rev-vdW-DF2 predicts that the band of the symmetric Ti-O stretch of O bonded to three Ti (the higher in wavenumber of 2 such; one mode per cell) on TiN(111), with a full layer of O in the places of the next N (lateral cell size 0.9 nm²) (remark: not checked against measurements; an idealized termination) has a per-cell infrared absorption intensity for light polarized normal to the surface of 120 km/mol.